compound & symmetry & system & functional & remark & result \\
\hline
La2SiGeO7 & Cm & - & AM05 & doubtful: it includes the strain energy of another functional's geometry & E$_f$ -2.84 eV atom⁻¹ \\
trigonal intermetallic Nb$_2$Mo & P$\bar{3}$m1 & - & rSCAN & - & near-Fermi-level density of states (DOS, window half-width ≈ 0.2 eV) 0.825 states/eV per atom \\
orthorhombic intermetallic FeCdIn$_8$ & C222 & sheared by +3.6% between the [010] and [100] axes & PBEsol & - & average distance from each atom to its closest neighbor 2.699 Å; minimum first-shell coordination distance d$_{min}$ of In 2.645 Å; longest In bond length in the first coordination shell 3.515 Å \\
hexagonal ReVS₄ & No. 187 & - & PBEsol & - & near-Fermi-level density of states (DOS, window half-width ≈ 0.2 eV) 0.868 states/eV per atom \\
monoclinic LaAsP$_2$ & C2/m & under biaxial strain of -1.5% in the (010) plane & PBE & - & calculated band-gap energy 0.00 eV \\
orthorhombic ordered NiGe$_{0.5}$Si$_{0.5}$ & Pmc2$_1$ & - & LDA & - & near-Fermi-level density of states (DOS, window half-width ≈ 0.2 eV) 0.278 states/eV per atom \\
BiSbSe3 & Immm & - & PBE & - & E$_f$ -0.08 eV atom⁻¹ \\
monoclinic TiSi$_2$O$_6$ & C2 & - & PBEsol & doubtful & m$_e$* 5.60 mₑ \\